Calculated properties

monoclinic PtIn₅(100) surface (space group P2₁/m), 8.3 Å thick; HSE06; computed VBM–CBM gap: 0.00 eV
FeZn2Al4Ga2 (space group Amm2); HSE06; computed VBM–CBM gap: 0.00 eV
Ti2TaIr (space group P4/mmm); PBEsol+DMFT; largest local d moment surviving at long times in the paramagnet: 0.113 μ_B; largest instantaneous d-shell magnetic moment: 1.593 μ_B; QP mass enhancement: 1.093
SrTl2O2 (space group R-3m), sheet, 3 layers; vdW-DF-cx; electron affinity: 2.96 eV
monoclinic SrAgVTe₃ (space group P2₁/m), Va_V⁰, relative to the pure elements, supercell of 24 atoms; MACE-MPA-0 (machine-learned potential); defect formation energy: 1.15 eV
Y6Rh5Cu (space group Cmmm); PET-OMAD-S (machine-learned potential); enthalpy of formation: -0.72 eV/atom
rhombohedral RhAl₃S₆(112̄0) surface (space group R3̄), 6.0 Å thick; HSE06; surface energy per unit area: 0.58 J/m^2
cubic TiNiZnIn (space group F4̄3m), V_Zn⁰, relative to the pure elements, supercell of 32 atoms; r2SCAN; defect formation energy: -0.34 eV